Crystal	Symmetry	Method	Bulk modulus [GPa]
Mg$_{2}$HfZrN$_{4}$	P2/m, monoclinic	hybrid DFT (HSE06)	196
La$_{2}$RhAl$_{4}$Ge$_{2}$	I4/mmm, tetragonal	DFT-PBEsol	86
Co$_{2}$PtPd	Pmmm, orthorhombic	DFT (LDA)	255
EuPt	Cmcm	PET-OMat-S (machine-learned potential)	66
K$_{2}$Te$_{5}$	C2/m, monoclinic	MACE-MPA-0 (machine-learned potential)	12
TiTaMn$_{4}$	P$\bar{3}$m1, trigonal	SevenNet-0 (machine-learned potential)	202
Ba2TiO2S2	P21/m	MACE-MPA-0 (machine-learned potential)	35
PtNiCu3Al5	P4mm	MACE-MPA-0 (machine-learned potential)	144